DFT results

Q: What does r²SCAN give for Zr3SiC2 in P63/mmc (plane: (0 0 1), along: 1 0 0)?
A: The ideal shear strength on the (001) plane along the a axis is 11.3 GPa and the shear strain γ at the maximum of the stress–strain curve is 12 %.